Crystal & Case & Functional & Remark & Mean effective coordination number of Ti & Mean bond length of Ti [Å] & Mean Bader charge of Ti [e] & Mean change in the bond vectors far from the dopants [Å] \\
\hline
unsupported 6-cation-layer HfO2 (001) slab cleaved from the antipolar Pbca phase & orientation indexed to a 10.0 × 5.2 × 5.0 Å cell, clean slab, 1 substitutional Ti at Hf sites in each 52 Å² lateral cell, dopants one cation layer below the surface & r2SCAN+rVV10 & not checked against measurements & 5.5 & 1.993 & 2.31 & 0.01 \\